Computed values

We ran PBEsol + harmonic transition-state theory on rescaled r2SCAN geometries and vibrations on an extra Ar atom in amorphous WSi2 (mean over cells, no tunneling) (remark: not checked against measurements; a site's energy may be too low, if the glass itself settled; a cell of the glass isn't fully settled; the settled glass's own saddles weren't calculated, which makes the barrier unsure; a most stable site has a host atom moved to another place, and a lower one may have been missed; the chain of hops may not join up in DFT; mostly host atoms move at a saddle, so the prefactor is poor; for H in metallic glasses such barriers are mostly above the measured ones; a learned potential made the glass; may be off by several orders of magnitude) and found that its decadic logarithm of the 25 °C diffusion constant in m²/s is -83.9, its decadic logarithm of the 100 °C diffusion constant in m²/s is -68.4 and its decadic logarithm of the 400 °C diffusion constant in m²/s is -41.0. We ran r²SCAN on interstitial H in amorphous In-Si-Zn oxide (In:Si:Zn = 3:1:2) (charge -1, with H bonded to In at 1.84 Å, In at 1.88 Å, and 2.37 Å from the nearest O) (remark: a learned potential made the glass; this method's wavenumbers just missed their lab check) and found that its highest harmonic vibrational frequency of H is 1485 cm-1 and its net charge on H by Bader partitioning is -0.41 e. When a single adatom of Bi at a step of type A (square microfacet) on Pd(111) is calculated with r2SCAN+rVV10 (remark: this method missed its lab check on barriers; the slab's magnetism may be an artefact), the hopping activation energy on the upper side of the step, on the terrace is 0.107 eV, the E_a for hopping along the step foot is 0.392 eV, the activation energy for hopping down over the step edge, starting at the upper edge is 0.819 eV, the Ehrlich-Schwoebel (ES) barrier, hopping mechanism, as descent saddle minus terrace saddle is 0.869 eV, the activation energy for step descent via the exchange mechanism, starting at the upper edge is 0.247 eV and the Schwoebel barrier for exchange at the step edge (descent saddle less terrace saddle) is 0.297 eV. When a Zn atom (bonded to 4 O; to 5 O without the defect; 2.38 Å from the defect) at an O vacancy (charge +2; the missing O was bonded to 1 In, 2 Ga and 1 Zn; nearest metals In at 2.0 Å, Ga at 2.3 Å, Zn at 2.4 Å, Ga at 2.4 Å and In at 2.7 Å) in amorphous indium gallium zinc oxide with an atomic ratio of In:Ga:Zn = 1:3:2 is calculated with LAK on r2SCAN geometries (remark: such values missed their lab check; a learned potential made the glass; includes a lasting rearrangement of the glass), the ⁶⁷Zn quadrupolar coupling constant C_Q is 28.6 MHz.